Computed values

PET-OMat-S (machine-learned potential) gives tetragonal CaAu4In2 (I4/mmm, no. 139) (-3% (100) biaxial strain) an elastic strain energy of 12.13 meV per atom and an avg. in-plane stress (+ = tension) of -3.361 GPa. BKS (force field) predicts that moganite (SiO2) (C2/c, no. 15) (-1.6% (010) biaxial strain) (remark: doubtful) has an elastic strain energy of 3.799 meV per atom and an avg. in-plane stress (+ = tension) of -3.110 GPa. PET-MAD-S 1.6 (machine-learned potential) gives tetragonal SrPbSn2O6 (I-42m, no. 121) (+3% (100) biaxial strain) an elastic strain energy of 20.45 meV per atom and an avg. in-plane stress (+ = tension) of 7.764 GPa. SevenNet-l3i5 (machine-learned potential) predicts that rock-salt NaF (Fm-3m) (-1.6% biaxial strain in the (001) plane) has an elastic strain energy of 2.130 meV per atom and an avg. in-plane stress (+ = tension) of -1.719 GPa. DFT (r2SCAN) gives trigonal Ga3B3As4Sb2 (P3m1, no. 156) (-1.2% (0001) biaxial strain) an elastic strain energy of 3.530 meV per atom and an avg. in-plane stress (+ = tension) of -2.410 GPa. DFT (PBEsol) predicts that orthorhombic Sr2GeO4 (Fddd, no. 70) (uniaxial [100] strain of +1.6%) has an elastic strain energy of 1.349 meV per atom and a uniaxial tensile stress (negative in compression) of 1.830 GPa. PET-OMAD-S (machine-learned potential) predicts that alpha-cristobalite GeO2 (uniaxial [100] strain of +2%) has an elastic strain energy of 0.710 meV per atom and a uniaxial tensile stress (negative in compression) of 0.797 GPa. EAM (force field) predicts that cubic TaMoNiAl (F-43m, no. 216) (uniaxial [001] strain of +1.5%) has an elastic strain energy of 0.385 meV per atom and a uniaxial tensile stress (negative in compression) of 0.529 GPa. rVV10 gives n-butane (C4H10) (-3.6% (001) biaxial strain, out-of-plane dimension fixed) an elastic strain energy of 3.247 meV per atom and an avg. in-plane stress (+ = tension) of -1.562 GPa. PET-OMat-S (machine-learned potential) predicts that monoclinic In2Zr2Se3S3 (Pm, no. 6) (+3% (001) biaxial strain) has an elastic strain energy of 7.320 meV per atom and an avg. in-plane stress (+ = tension) of 1.374 GPa. PET-MAD-S 1.6+D3(BJ) (machine-learned potential) predicts that orthorhombic Ga3AlP2As2 (Fmm2, no. 42) (+1.5% (100) biaxial strain, out-of-plane dimension fixed) has an elastic strain energy of 5.426 meV per atom and an avg. in-plane stress (+ = tension) of 2.608 GPa. OFR2 predicts that trigonal Hg3ZnS2Te2 (P3m1, no. 156) (-2.4% (0001) biaxial strain) has an elastic strain energy of 9.169 meV per atom and an avg. in-plane stress (+ = tension) of -2.088 GPa.